First-principles data

Crystal & Space group & Functional & Result \\
\hline
La2N2Se & C2/c & r²SCAN & La RMS displacement per axis at 298 K 0.078 angstrom; N RMS displacement per axis at 298 K 0.088 angstrom; Se RMS displacement per axis at 298 K 0.083 angstrom \\
TlMnCl3 & Pnma, No. 62 & r2SCAN+U+rVV10 & Tl RMS displacement per axis at 298 K 0.164 angstrom; Mn RMS displacement per axis at 298 K 0.129 angstrom; Cl RMS displacement per axis at 298 K 0.134 angstrom \\
PtGeTe & P213, No. 198 & r²SCAN & Pt RMS displacement per axis at 298 K 0.061 angstrom; Ge RMS displacement per axis at 298 K 0.069 angstrom; Te RMS displacement per axis at 298 K 0.065 angstrom \\
PbB2O3F2 & P31m, No. 157 & r²SCAN & Pb RMS displacement per axis at 298 K 0.089 angstrom; B RMS displacement per axis at 298 K 0.072 angstrom; O RMS displacement per axis at 298 K 0.080 angstrom; F RMS displacement per axis at 298 K 0.091 angstrom \\